Computed values

Calculations on Heusler Pd2ZrAl [Fm-3m, no. 225] (r2SCAN structure) with LAK + Boltzmann transport with a constant relaxation time (remark: the same calculation in r2SCAN missed its lab check on Hall coefficients for a constant mean free path; the lattice has imaginary phonons at 295 K in one or more functionals) yield an ordinary Hall coefficient for ωcτ ≪ 1 at 295 K (RH < 0 for electrons) of 0.323 ×10⁻¹⁰ m³/C.